Computed values

Compound, Symmetry, Case, Theory, Result
perovskite PbRuO3, Pnma, -, r2SCAN, formation energy -1.1 eV per atom
Ti2ZnGa, P4/mmm, (211) surface, r2SCAN, surface energy 1.9 J/m²